First-principles data

* rock-salt lanthanum monophosphide, sheared by +1.2% between the [110] and [001] axes: PBE+D3 (remark: doubtful) average DOS within approximately ±0.2 eV of the Fermi level 0.095 states/eV per atom
* monoclinic Pt₃NiGeSi₃ in Pm, +1% uniaxial deformation along [001]: r²SCAN average DOS within approximately ±0.2 eV of the Fermi level 0.280 states/eV per atom, strain energy per atom 0.898 meV atom⁻¹, uniaxial tensile stress (negative in compression) 1.867 GPa
* hexagonal Hf₃Ru₃BiAsP in P-6, external pressure of 2.5 GPa: PBEsol average DOS within approximately ±0.2 eV of the Fermi level 0.448 states/eV per atom
* Li2NbSe2 in P-4m2: WC average DOS within approximately ±0.2 eV of the Fermi level 1.058 states/eV per atom
* rock-salt yttrium monoantimonide, in the YBi lattice: revPBE average DOS within approximately ±0.2 eV of the Fermi level 0.140 states/eV per atom
* cubic MgGa₃ in Pm-3m: BLYP average DOS within approximately ±0.2 eV of the Fermi level 0.404 states/eV per atom, average v_F 11.29 10⁵ m/s, isotropic shear modulus μ (Hill approximation) 3.75 GPa, Hill-averaged Young's modulus 10.83 GPa, C11 42.24 GPa, C12 27.73 GPa
* rhombohedral NiSnSb₂ in R3m: PBEsol average DOS within approximately ±0.2 eV of the Fermi level 0.627 states/eV per atom, average v_F 5.657 10⁵ m/s
* elemental rhodium: r²SCAN average DOS within approximately ±0.2 eV of the Fermi level 1.292 states/eV per atom, average v_F 6.189 10⁵ m/s
* monoclinic ordered HfSi₀.₇₅Ge₀.₂₅ in P2/m: PBEsol average DOS within approximately ±0.2 eV of the Fermi level 0.456 states/eV per atom
* InAsS4, sheet, +4% biaxial strain in its plane: PBE+D3 (remark: doubtful: the average over energy may be far from the value at the Fermi level itself, and can even change the other way) average DOS within approximately ±0.2 eV of the Fermi level 0.417 states/eV per atom
* cubic NiTi₂ in Fm-3m: revPBE average DOS within approximately ±0.2 eV of the Fermi level 1.751 states/eV per atom
* cubic Cu₃Ni in Pm-3m: PBEsol average DOS within approximately ±0.2 eV of the Fermi level 0.520 states/eV per atom, average v_F 4.912 10⁵ m/s, C44 98.39 GPa
* PtCdGa4Bi4 in C222, at 4.5 GPa: PBEsol average DOS within approximately ±0.2 eV of the Fermi level 0.448 states/eV per atom
* Sr2Ti2P2OF2 in I4/mmm: LAK average DOS within approximately ±0.2 eV of the Fermi level 0.380 states/eV per atom
* trigonal NbMoS₃Se in P3m1: rev-vdW-DF2 average DOS within approximately ±0.2 eV of the Fermi level 0.463 states/eV per atom
* rhombohedral niobium hemicarbide in R-3m: LDA average DOS within approximately ±0.2 eV of the Fermi level 0.721 states/eV per atom, average v_F 3.733 10⁵ m/s
* tetragonal V₃C₂F in P-4m2, in the Ti₃C₂F lattice: PBEsol average DOS within approximately ±0.2 eV of the Fermi level 0.976 states/eV per atom, spin polarization near the Fermi level 48.36 %, maximum atom-resolved spin moment 0.877 μ_B
* NbMoSe2Te2 in P-6m2, at 4.5 GPa: LDA (remark: doubtful: the average over energy may be far from the value at the Fermi level itself, and can even change the other way) average DOS within approximately ±0.2 eV of the Fermi level 0.790 states/eV per atom
* trigonal ordered W₀.₅Mo₀.₅N in P-3m1, (0001) biaxial strain, ε = +2.4%: PBE+rVV10L average DOS within approximately ±0.2 eV of the Fermi level 0.459 states/eV per atom, average v_F 6.950 10⁵ m/s, strain energy per atom 22.95 meV atom⁻¹, mean in-plane stress (negative in compression) 14.56 GPa
* hexagonal indium mononitride in P-6m2: PBEsol average DOS within approximately ±0.2 eV of the Fermi level 0.172 states/eV per atom, average v_F 4.107 10⁵ m/s, total energy per atom referenced to the wurtzite (B4) structure 535.7 meV atom⁻¹
* V6FeAu in Pm-3, +2.4% shear strain between [110] and [001]: PBEsol average DOS within approximately ±0.2 eV of the Fermi level 1.003 states/eV per atom, strain energy per atom 1.950 meV atom⁻¹, stress in shear 1.986 GPa
* trigonal RuCoNiSi₆ in P3m1, (10-10) biaxial strain, ε = +0.5%: PBEsol average DOS within approximately ±0.2 eV of the Fermi level 0.371 states/eV per atom, strain energy per atom 0.411 meV atom⁻¹, mean in-plane stress (negative in compression) 1.029 GPa
* ZrTaSi4 in F222, +2% uniaxial strain along [001]: PBE average DOS within approximately ±0.2 eV of the Fermi level 0.238 states/eV per atom, strain energy per atom 6.438 meV atom⁻¹, uniaxial tensile stress (negative in compression) 6.489 GPa
* tetragonal Cs₂AuPI₆ in P4/mmm: optB86b-vdW (remark: doubtful: the k-mesh, or the interpolation on it, may be too coarse) average DOS within approximately ±0.2 eV of the Fermi level 0.165 states/eV per atom